First-principles data

CaC2 in I4/mmm was studied in PBE, where its formation energy from the elements equals 0.0 eV/atom. As measured, it has a formation enthalpy of -62.7 kJ/mol (298 K).
Within B3LYP, pentaniobium trisilicide in I4/mcm is found to have a formation energy from the elements of -0.6 eV/atom. Experiment gives Nb5Si3 (I4/mcm) a formation enthalpy of -452.2 kJ/mol.